Calculated properties

Crystal & Space group & System & Functional & Remark & Result \\
\hline
gas-phase reaction BCl3 + HF → BFCl2 + HCl & - & - & PBE0-D3(BJ) & - & magnitude of the imaginary frequency at the transition state 892 cm⁻¹; r‡(F···H), breaking 1.156 Å; r‡(B···Cl), breaking 2.020 Å; forming Cl-H bond length in the transition state 1.557 Å; forming B-F bond length in the transition state 1.538 Å \\
SiHBr(ads) on TiSi$_{2}$(021) (C49 structure, Si termination, a < c < b) & - & - & RPBE//rev-vdW-DF2 & the same calculation in rev-vdW-DF2 missed its lab check; some starts fell apart, so it may be short-lived & formation energy w.r.t. SiH$_{4}$(g) + HBr(g) + H$_{2}$(g) -0.98 eV \\
aqueous conversion of [Co(C2H8N2)2(H2O)2]²⁺ (octahedral, quartet, ligand bound by 4 amine N) to [Co(C2H8N2)2(H2O)2]²⁺ (octahedral, doublet, ligand bound by 4 amine N) & - & ligand, in any protonation state: ethylenediamine & PBE0-D3(BJ)/SMD//B3LYP-D4 with no outer waters & not checked against measurements & ΔG° at 25 °C 21.8 kJ mol⁻¹ \\
(100)-oriented Cu$_{2}$O carrying 5.6 OH/nm² in bridge sites (simulating copper's native oxide) relative to an amorphous SiO$_{2}$ substrate carrying 4.1 OH/nm² & - & initial uptake of (2,4-dimethylpentadienyl)(ethylcyclopentadienyl)ruthenium with no inhibitor, under 10 Pa of precursor & transition-state theory on optB88-vdW//r2SCAN+rVV10 (no better than guessing on published processes) & r2SCAN+rVV10 missed its lab check on sticking probabilities; first steps on ideal surfaces, not a film's selectivity; one patch of a glass that a learned potential made; the limits are for a further step that takes 1 s or no time; the slab has a lower form; this approach missed its lab check on selectivity; uptake on SiO2 is rough; uptake on oxidised Cu may be too low & log₁₀ of uptake rate on oxidized Cu over SiO$_{2}$ (lower limit, 150 °C) -6.9; upper estimate of the log10 relative uptake rate, surface-oxidized Cu versus SiO$_{2}$, at 150 °C -2.7 \\
Pd at the Σ5 (210)[001] symmetric tilt grain boundary in bcc Mo & - & substituting on the most compressed Mo site, one solute atom per 0.89 nm² & r²SCAN & this method missed its lab check & ΔE$_{seg}$ (bulk Mo substitutional reference, negative = exothermic segregation) -0.78 eV \\
Cu interstitial in a-In$_{2}$O$_{3}$ & - & q = +1 e, Fermi level in mid-gap, arithmetic mean over the global-minimum sites of the cells & HSE06 on r2SCAN geometries & not checked against measurements; a learned potential made the glass; charge or spin leaves the guest in some cells; an electronic state is unsure & solution energy relative to an isolated Cu atom -3.82 eV \\
gaseous MoF2(NH2) & - & name: amidodifluoromolybdenum & B2GP-PLYP-D3(BJ)//ωB97X-D3(BJ) & not checked against measurements; a ground state's spin is unsure; spin-contaminated & adiabatic electron affinity (EA_a) 0.75 eV; anion VDE 0.77 eV \\
a free-standing (110) film of 8 cation layers cut from polar orthorhombic (Pca21) Hf0.5Zr0.5O2 & - & polar axis c, Hf and Zr in alternate planes, with 3 H2O taken up on each face per 37 Å² cell & PBEsol on r2SCAN+rVV10 geometries & the same calculation in r2SCAN+rVV10 missed its lab check & surface energy σ (mean of both faces, relative to the crystal and free H2O at 0 K) -0.41 J m⁻²; average adsorption energy E$_{ads}$ per H$_{2}$O molecule, referenced to the clean slab (negative if favourable) -1.535 eV \\
H-covered Si$_{0.5}$Ge$_{0.5}$(100)(2×1) (two H per dimer, one on each atom) & - & recoil ejection of GeH from the surface, kick along the outward normal to the group GeH as a whole, which has 2 Ge-Ge and 1 Ge-Si bonds to the surface and whose Ge lies 1.45 Å below the highest atom, 1.22 nm² cell at 0 K & HSE06 on r2SCAN geometries & not checked against measurements & energy to remove a neutral GeH fragment to infinity without any relaxation 6.12 eV \\
Si(111) terminated with 1 ML H (one per top Si atom) and loaded with 1.7 HF/nm² & - & surface area of 1.15 nm² per cell & HSE06//r2SCAN+rVV10 & a rebuilt layer, which a real surface needn't reach; r2SCAN+rVV10 missed its lab check on level shifts & shift of the vacuum level from the unmodified surface, relative to the potential deep in the slab 0.29 eV \\
surface step MoOCl$_{4}$* + SiI$_{3}$* → MoOCl$_{3}$* + SiClI$_{3}$* on the silicon-terminated (110) face of Mo$_{3}$Si & - & - & RPBE//rev-vdW-DF2 & - & activation energy relative to the separately adsorbed reactants 1.69 eV \\
Ta & Im$\bar{3}$m & jump of one solute Cr atom into a neighboring Ta vacancy, d = 2.86 Å, Δ(x, y, z) = (0.5, 0.5, 0.5) in fractional coordinates & RPBE + a wind-force scattering model & the same calculation in r2SCAN missed its lab check; the functionals differ widely; its sign is often wrong in transition metals & wind effective charge–resistivity product K for current along the hop direction (negative if the atom is pushed with the electrons) 78 uOhm cm \\
gas-phase dissociative ionization e⁻ + Si(vinyl)F2 → Si(vinyl)F⁺ + F + 2 e⁻ & - & - & CCSD(T)//ωB97X-D3(BJ) & not checked against measurements & 0 K thermochemical limit for the reaction 13.83 eV \\
reaction Ir(EtCp)(chd)* → Ir(cyclo[CH2CHCHCHCHCH])(EtCp)* + H* on Ir(111) precovered with 7.4 O per nm² & - & 1.61 nm² cell, chd: 1,3-cyclohexadiene & r2SCAN+rVV10//rev-vdW-DF2 & the same calculation in rev-vdW-DF2 missed its lab check on clean surfaces' barriers; includes a transfer of charge that depends on the cell, and is probably overstated; an adsorbed state may be short-lived & activation energy from the adsorbed reactant 0.39 eV \\
reaction NbH2Cp2* → NbHCp2* + H* on Si-terminated NbSi2(10-12) & - & - & r2SCAN+rVV10//rev-vdW-DF2 & this method puts whole depositions too far uphill & ΔE$_{rxn}$ (species adsorbed separately) -0.03 eV \\
initially unpassivated InP(110) with hydrogen adsorbed to an areal density of 12.2 atoms/nm² & - & removal of one surface atom as PH3(g), surface area of 1.47 nm² per cell & rev-vdW-DF2//r2SCAN+rVV10 & not checked against measurements; a rebuilt layer, which a real surface needn't reach; an upper bound & ΔE$_{removal}$ at the most favorable site found, with any ligands drawn from the surface 0.21 eV \\